Calculated properties

orthorhombic Sn2C3Si3 (space group Amm2, #38)
functional: WC
remark: doubtful: it includes the strain energy of another functional's geometry
heat of formation: 0.7 eV/atom